DFT results

Al6C3As2 (No. 166) by DFT (PBE) => density 3.436 g/cm3, mean NN distance 2.131 Å, lattice constant a 3.549 Å, c 46.23 Å, average distance from the As site to its 4 nearest neighbors 2.389 Å
SrNb3S6 (R3m) by DFT (PBE) => density 4.714 g/cm3, mean NN distance 2.512 Å, lattice constant a 14.35 Å, c 3.310 Å, average distance from the S site to its 3 nearest neighbors 2.505 Å
Ti2TaCo3Ge3 (Amm2) by DFT (PBE) => density 8.918 g/cm3, mean NN distance 2.465 Å, lattice constant a 3.727 Å, b lattice parameter 10.77 Å, c 6.229 Å, average first-shell bond length around the Co site 2.647 Å
δ-TiH2 (Fm-3m), -0.75% biaxial strain in the (110) plane by DFT (PBE) => density 3.825 g/cm3, mean NN distance 1.909 Å, distance from titanium to the closest atom in its first coordination shell 1.909 Å, distance from titanium to the furthest atom in its first coordination sphere 1.924 Å, strain perpendicular to the (110) plane 1.654 % [observed: unstrained TiH2 (fcc, Fm-3m): density 3.75 g/cm³]